Simulation summary

cubic indium aluminum arsenide InAl3As4 (#215), substitutional fluorine impurity at the arsenic site, chemically ordered alloy
functional: r2SCAN
distance from the F atom to its nearest neighbour, Al (charge -2): 1.71 Å
displacement of the F atom from the lattice site (charge -2): 1.23 Å